transition-state theory on r2SCAN+rVV10 (no better than guessing on published processes) gives the initial uptake of WCl5 after the inhibitor (dimethylamino)trimethylsilane (100 Pa; a full layer wherever it stays) on bare TiN(100) against amorphous SiO$_{2}$ terminated by 4.1 OH per nm² (precursor at 10 Pa) (remark: this method missed its lab check on sticking probabilities; first steps on ideal surfaces, not a film's selectivity; one patch of a glass that a learned potential made; the slab has a lower form; this approach missed its lab check on selectivity) a lg of the uptake rate on TiN(100) relative to that on SiO$_{2}$, at 250 °C of 18.3.